aqueous conversion of [Ag(C3H4N2)(H2O)2]⁺ (T-shaped, singlet, ligand bound by 1 ring N, protonated at ring N) to [Ag(C3H4N2)(H2O)]⁺ (linear, singlet, ligand bound by 1 ring N, protonated at ring N), balanced by liquid water; ligand, in any protonation state: imidazole; r2SCAN-D4/SMD//B3LYP-D4 with no outer waters (remark: not checked against measurements); standard-state Gibbs free energy change (25 °C) -6.3 kJ/mol
c-indium(III) oxide, Cu-for-In substitution (Cu<sub>In</sub>), on the In site with 6 O neighbours at a mean 2.19 Å, net spin 2 μB at charge 0 and 1 μB at charge -1, in a metastable form at charge 0; HISS (remark: the host also self-traps holes; from an extrapolated curve; such barriers missed their lab check, and real ones can be far lower); E<sub>b</sub>,p (classical, CC diagram, q = -1 before capture) 0.08 eV
the aqueous cleavage of the Si-F bond of Si(OH)2F-F by water, 3 further explicit waters, in pure water, associative path; PBE0-D3(BJ)/SMD//B3LYP-D4 (remark: this method missed its lab check); Gibbs energy of activation at 25 °C taken as the largest increase from the reactants or any preceding minimum 43.9 kJ/mol; log10 of the Eyring rate constant per bond (s⁻¹) in pure water at 25 °C 5.1
amorphous Ga-Zn-O with Ga:Zn = 1:5, O atom (bonded to 1 Ga and 3 Zn; 2.81 Å from the defect) at an O vacancy holding one H (charge +1; as H on metal; the missing O was bonded to 1 Ga and 3 Zn; nearest metals Zn at 1.5 Å, Zn at 2.1 Å, Zn at 2.1 Å, Ga at 2.4 Å and Zn at 3.4 Å); DFT (r2SCAN) (remark: not checked against measurements; a learned potential made the glass; without the cell's charged background, about 0.2 eV higher per unit of positive charge; with the core hole its sign may differ); O 1s binding energy shift in the initial-state approximation, relative to the O mean in the pristine film -0.05 eV; defect-induced initial-state shift in the O 1s binding energy of the same atom 0.19 eV